First-principles data

HISS + transition-state theory with a kT/h prefactor run on near-interface Si dangling bond with three C back-bonds at SiO2/4H-SiC(11-20), 0.8 Å into the 4H-SiC from interface 2, total charge -1, reaction: Si-H → H in one of that atom's back bonds (remark: one path at one site in one model; the same calculation in HSE06 missed its lab check) finished: log10 of the ZPE-corrected reverse rate constant in s⁻¹ at 125 °C = 10.5, log10 of the ZPE-corrected reverse rate constant in s⁻¹ at 400 °C = 11.7
BEEF-vdW on rev-vdW-DF2 geometries run on clean rutile SnO2(110) slab, ordered monolayer of the phosphonic acid C11H25O4P (R-PO(OH)2 → RPO3H* + H*, R = 11-hydroxyundecyl, H* on a surface anion) (remark: this kind of calculation missed its lab check; sensitive to the slab's thickness; at one density or more, not every molecule is bonded to the surface; at one density or more, a proton has passed between the heads, so the equation gives their average form; at one density or more, protons moved, so the layer isn't quite the equation's product) finished: surface coverage that minimizes the energy per molecule (out of 2.33, 3.11 and 4.66) = 2.33 molecules/nm²
GGA-PBEsol run on bare (0001) surface of hexagonal La2O3, band of the Si-O stretch of O bonded to three La and Si (mixed with the symmetric N-C stretch of CH3 bonded to N; the higher in wavenumber of 2 such; one mode per cell) at the reacting site after the step SiMe3(NMe2) → SiMe3* + NMe2*, cell area 1.2 nm² (remark: not checked against measurements; the product may have lower forms; rough, from few k-points) finished: integrated IR absorption intensity per cell, summed over both in-plane polarisations = 10 km/mol
HSE06 run on zincblende GaP [#216], Si_Ga-V_Ga complex, lowest formation energy configuration for each q (remark: the spin is unsure; not checked against measurements) finished: formation energy change ΔE_form of the defect in charge state 0 for a -1.5% hydrostatic change in cell volume = -118 meV, formation energy change ΔE_form of the defect in charge state 0 for a +1.5% hydrostatic change in cell volume = 92 meV, change in defect formation energy at -2% biaxial strain in the (001) plane, most favorable orientation, charge state 0 = -308 meV, change in defect formation energy at +2% biaxial strain in the (001) plane, most favorable orientation, charge state 0 = 31 meV, strain-induced shift in formation energy for the lowest-energy defect orientation, uniaxial stress along [110], -1% strain, q = 0 = -74 meV, strain-induced shift in formation energy for the lowest-energy defect orientation, uniaxial stress along [110], +1% strain, q = 0 = -15 meV
r2SCAN+rVV10 run on antipolar orthorhombic (Pbca) HfO2 with La on 12.5% of the cation sites and compensating vacancies on 3.12% of the O sites, clamped to the polar phase's (001) plane at 0% biaxial strain, in its own lowest orientation, one quasi-random Hf28La4O62 cell finished: ECN of La = 7.0, d_mean(La), bond length = 2.421 angstrom, ECN of Hf = 6.5, d_mean(Hf), bond length = 2.130 angstrom, ECN of O = 3.2, d_mean(O), bond length = 2.142 angstrom
transition-state theory on r2SCAN+rVV10 run on Ta3N5 (amorphous), reaction Ta-N + H2S → Ta-SH + H-N of one molecule with one Ta-N bond, attack at the Ta of one TaN5 unit, on a typical 2.09 Å bond whose leaving N is shared by 4 Ta at 97°, 99° and 148° to it (remark: not checked against measurements; a learned potential made the glass; other bonds change too; the search is unsure in glasses with a metal; the attacked bond doesn't fully break; no tunnelling or back reaction) finished: common logarithm of the rate constant in s⁻¹ at T = 400 °C, given a molecule neighboring the bond = 10.9, log10 of the rate in s⁻¹, normalized per bond, at the equilibrium gas loading for 1 bar and 400 °C = -10.1, common logarithm of the rate constant in s⁻¹ at T = 900 °C, given a molecule neighboring the bond = 11.9, log10 of the rate in s⁻¹, normalized per bond, at the equilibrium gas loading for 1 bar and 900 °C = -3.7
rev-vdW-DF2 with HSE06 band edges run on cubic calcium fluoride (CaF2) [#225], Se_F, each chemical potential set to the energy per atom of the pure element (remark: not checked against measurements) finished: formation energy ΔE_f with the Fermi level at the center of the bandgap = 8.18 eV, equilibrium charge state for a mid-gap Fermi level = 0.00 e
HSE06 at r2SCAN's lattice run on sinoite (Si2N2O), C_N-P_Si complex, charge +1, C1 symmetry, atom: the defect's C, with 1 P and 2 Si as neighbours finished: highest single-atom vibrational wavenumber with all other atoms frozen = 955 cm⁻¹
HISS run on beta-Ga2O3 [C2/m], N on O's site next to a vacancy of Ga, on the Ga site with 4 O neighbours at a mean 1.84 Å and the O site with 3 Ga neighbours at a mean 1.87 Å, net spin 1 μB at charge -1 and 0 μB at charge -2, in a metastable form at charge -2 (remark: one charge is never the lowest (negative U); such barriers missed their lab check, and real ones can be far lower) finished: classical electron capture barrier at charge -1 from the configuration coordinate diagram = 0.18 eV, ΔE_b for e⁻ capture (Marcus), initial charge state -1 = 0.16 eV
rev-vdW-DF2 run on SiH3N(CH3)2(ads) on Si-terminated t-MoSi2(112) (I precoverage = 5.6 nm⁻²), surface cell area 1.24 nm² (remark: the surface itself rearranges; the layer rearranges into a higher form than its reference, and a lower one may exist; the search may have missed a lower arrangement of the layer) finished: closest N(ads)–Si(surf) contact = 1.99 angstrom, C–N bond distance in the adsorbate = 1.50 angstrom, N–Si bond distance in the adsorbate = 1.85 angstrom, d_max(Si-H) within the adsorbate = 1.49 angstrom
r²SCAN run on wurtzite ZnO (10-10) slab, initially bare and then modified by exchanging O for 2 F (0.7 per nm²), recoil ejection of Zn from the surface, out-of-plane outward kick to Zn, surface bonds 2 Zn-O and 2 Zn-F, 1.36 Å below the highest atom, 1.34 nm² cell, T 0 K finished: mean length of its Zn-O bonds to the surface before the kick = 1.94 angstrom, mean length of its Zn-F bonds to the surface before the kick = 2.00 angstrom, net atomic charge from Bader analysis of the Zn atom about to be kicked = 1.36 e, mean Bader charge on the bonded F neighbors before the kick = -0.76 e, mean Bader charge on the bonded O neighbors before the kick = -1.26 e
r2SCAN ΔSCF on r2SCAN+rVV10 geometries run on amorphous HfO2 with 6.7 OH groups/nm², surface Hf atom (bonded to 6 O, and to O of the adsorbate; 3.0 Å below the adsorbate-free surface's top heavy atom) beside the adsorbed product of the step O-AlMe2* + H2O → O-AlMe(OH)* + CH4 (earlier: AlMe3 monomer binds at O-H and loses Me as CH4), coverage = 0.84/nm2 (remark: its lab check passed, but had no case like this; one small patch, and a learned potential made the glass; its calibration, in a metal, may not carry over; the product may have lower forms; less sure for a transition metal in a compound) finished: binding energy E_b of the hafnium 4f7/2 level with respect to the vacuum level of the surface without adsorbates (calibrated to one measured line) = 21.01 eV
PBEsol (partly with r2SCAN force constants) + T-matrix and Boltzmann transport run on rhombohedral zinc indium gallium oxide (ZnInGaO4) [#160], Pb_In, modeled as ordered, q = +1 defects at 1E20/cm³, no phonon scattering by electrons or holes (remark: the same calculation in r2SCAN missed its lab check on dopants that give free carriers; the defect's scattering is probably a little low; the real, disordered material conducts heat much less well) finished: average inverse phonon lifetime due to defects at 0.5 THz = 0.016 ns⁻¹, average inverse phonon lifetime due to defects at 1 THz = 0.27 ns⁻¹, average inverse phonon lifetime due to defects at 1.5 THz = 1.9 ns⁻¹, average inverse phonon lifetime due to defects at 2 THz = 36 ns⁻¹, average inverse phonon lifetime due to defects at 3 THz = 30 ns⁻¹, average inverse phonon lifetime due to defects at 4 THz = 41 ns⁻¹
harmonic transition-state theory on RPBE//rev-vdW-DF2 run on the reaction Ru(chd)(CO)2* → Ru(chd)(CO)* + CO* on Ru(0001), chd: 1,3-cyclohexadiene (remark: an adsorbate's ring lies on the surface, and has nearly left its metal) finished: common logarithm of the rate constant of the back reaction in s⁻¹ per site, at 300 °C and unit coverages = 12.2
PBEsol on r2SCAN geometries run on cubic intermetallic ScAl [#221], Ca_Al (remark: not checked against measurements) finished: heat of solution of calcium (references: bulk Ca and bulk Al) = 2.15 eV
r2SCAN on HSE06 geometries run on zircon (ZrSiO4), N_O, charge +2, spin 1/2, about C1 symmetry, nucleus: N with 1 O at 1.40 Å, 1 Si at 1.83 Å and 1 Zr at 2.21 Å, part of the defect and with the most spin (remark: a lower, rearranged state exists; in a test radical the isotropic part was over 25% off the all-electron value) finished: ¹⁴N isotropic hyperfine coupling constant = 63.7 MHz, nitrogen-14 anisotropic hyperfine parameter (A∥ − a)/2 = 42.1 MHz
ωB97M-V/SMD//B3LYP-D4 run on reaction of HCl with TaO(OH)2–OTaO(OH)2 (model compound for Ta2O5) that cleaves the Ta–O linkage in aqueous solution, 1 M pre-complexed etchant, +3 explicit H2O, new metal-ligand bond forms first (remark: this method missed its lab check; rough, as its top isn't a saddle; the metal has fewer neighbors than in many solids, so may react far more easily than its film; the metal may hold too few waters; ωB97M-V's barriers on metals are below measured ones; forms with a further bridge, which can be much lower, were left out) finished: gas-phase electronic contribution to the activation free energy at 25 °C = 158.0 kJ mol⁻¹, continuum solvation correction ΔΔG_solv to the free-energy barrier at 25 °C = -93.0 kJ mol⁻¹, zero-point vibrational energy (ZPVE) contribution to the Gibbs energy of activation at 25 °C = -0.3 kJ mol⁻¹, thermal contribution to the activation enthalpy (excluding zero-point energy) at 25 °C = -1.9 kJ mol⁻¹, -TΔS term in the Gibbs free energy barrier at 25 °C = 1.2 kJ mol⁻¹
r2SCAN on r2SCAN+rVV10 geometries run on bare Si(100) p(2×2) surface with tilted dimers, reacted MoCl5 (split into Cl3Mo (on Si) and 2 × Cl (on Si)), coverage = 0.85/nm2 (remark: other products may be lower) finished: adsorption-induced vacuum level shift ΔE_vac (relative to the surface without adsorbate) = 0.51 eV
rev-vdW-DF2//r2SCAN+rVV10 run on CdF2(111) surface, reaction Cd* + 2 F* + TMEDA(g) → Cd vacancy + CdF2(TMEDA)(g) (TMEDA = tetramethylethylenediamine) at a top Cd atom (originally bonded to 7 F), 1.50 nm² surface cell (remark: not checked against measurements) finished: overall energy of reaction per atom etched = 2.36 eV
HISS run on O-vacancy defect near the interface of an amorphous HfO2 film on amorphous SiO2, at a depth of 1.5 Å in amorphous SiO2 from interface 1 (remark: one site in one model; shallow levels aren't counted) finished: stable charge state at the a-HfO2 VBM = 2 e, q at E_F = E_CBM of amorphous HfO2 = 0.00 e
LAK on r2SCAN geometries run on a-InGaO (In:Ga = 2:1), O atom (bonded to 4 In; 2.58 Å from the defect) at an O vacancy (charge 0; the missing O was bonded to 2 In and 1 Ga; nearest metals In at 1.7 Å, Ga at 1.9 Å, In at 2.4 Å, In at 3.4 Å and In at 3.4 Å) (remark: such values missed their lab check; a learned potential made the glass; it may ionize in a larger cell; the sign means little, as η is near 1) finished: NQCC C_Q for ¹⁷O = 2.33 MHz
r2SCAN on r2SCAN+rVV10 geometries run on bare Pt(111) surface, surface Pt atom (bonded to 9 Pt, and to Co of the adsorbate; level with the adsorbate-free surface's top heavy atom) beside the adsorbed product of the step CCTBA → CO* + C11H10Co2O5* (CCTBA dissociates at its Co-C bond), coverage = 0.94/nm2 (remark: the program warned about the relaxation's electronic state; the product may have lower forms) finished: initial-state Bader charge of Pt (no core hole) = -0.12 e, Q_Bader of Pt (final state, incl. core-hole charge) = -0.06 e
ωB97M-V//ωB97X-D3(BJ) run on ligand-exchange pathway from InCl3 + SiH(CH3)3 to InHCl2 + SiCl(CH3)3 in the gas phase (remark: not checked against measurements) finished: enthalpic barrier at 298 K from infinitely separated reactants along the singlet reaction path = 45.2 kJ mol⁻¹
r2SCAN+rVV10 run on amorphous Al2O3 with 7.2 OH/nm², reaction O-H* + InMe3 → O-InMe2* + CH4 (first ligand exchange), 1.11 nm² surface cell (remark: one patch of a glass that a learned potential made) finished: zero-point vibrational energy (ZPVE) correction to the barrier height, measured from the adsorbed state = -0.11 eV, zero-point vibrational energy (ZPVE) correction to the TS energy, relative to the separated reactants = -0.03 eV, change in zero-point energy on adsorption, before reaction = 0.07 eV, zero-point energy correction to the reaction energy from the separated reactants to the separated products = 0.06 eV